adsorbed Nb cluster of size n = 6 on Rh(111) (lowest-energy 2D structure, lying flat) was studied in DFT-PBEsol, where its shortest Nb-Nb distance within the cluster equals 2.71 Å, its shortest distance to a surface Rh atom equals 2.30 Å, its net Bader charge on the cluster equals 3.65 e, its net Hirshfeld spin moment on the cluster equals 0.8 μB and its adhesion energy against the free cluster frozen in this shape (positive if bound) equals 26.22 eV.
Within r2SCAN+rVV10, Nb_6 cluster on β-Si₃N₄(101̄0) with 4.5 NH₂ and 4.5 NH groups per nm² (lowest-energy non-flat-lying structure) is found to have a shortest Nb-Nb distance within the cluster of 2.31 Å, a shortest distance to a surface H atom of 2.22 Å, a net Bader charge on the cluster of 0.38 e, a net Hirshfeld spin moment on the cluster of 0.1 μB and an adhesion energy against the free cluster frozen in this shape (positive if bound) of 4.52 eV.
an adsorbed Nb 2-mer on O-modified Mo(110) (2×1 adlayer, θ = 1/2, threefold-coordinated sites) (energetically lowest form found, including reactive binding to the surface) was studied in r2SCAN+rVV10 (remark: it reacts with the surface, and a lower structure may well be missing), where its shortest Nb-Nb distance within the cluster equals 2.98 Å, its shortest distance to a surface O atom equals 1.90 Å, its net Bader charge on the cluster equals 2.99 e, its net Hirshfeld spin moment on the cluster equals 0.0 μB and its adhesion energy against the free cluster frozen in this shape (positive if bound) equals 11.76 eV.
Within r2SCAN+rVV10, a 6-atom Nb cluster on Al(111) (lowest heaped or upright form) is found to have a shortest Nb-Nb distance within the cluster of 2.45 Å, a shortest distance to a surface Al atom of 2.62 Å, a net Hirshfeld spin moment on the cluster of 0.5 μB and an adhesion energy against the free cluster frozen in this shape (positive if bound) of 12.57 eV.
Within DFT-PBEsol, a 3-atom Nb cluster on Ti(0001) (lowest flat-lying form) (remark: the program warned about an electronic state; the slab's magnetism may be an artefact) is found to have a shortest Nb-Nb distance within the cluster of 2.66 Å, a shortest distance to a surface Ti atom of 2.57 Å, a net Hirshfeld spin moment on the cluster of 0.0 μB and an adhesion energy against the free cluster frozen in this shape (positive if bound) of 12.44 eV.
Nb_6/ML-MoTe₂ (ML = monolayer) (lowest-energy 2D structure, lying flat) was studied in r2SCAN+rVV10 (remark: the flat form isn't level), where its shortest Nb-Nb distance within the cluster equals 2.19 Å, its shortest distance to a surface Te atom equals 2.70 Å, its net Bader charge on the cluster equals 1.37 e, its net Hirshfeld spin moment on the cluster equals 1.0 μB and its adhesion energy against the free cluster frozen in this shape (positive if bound) equals 5.37 eV.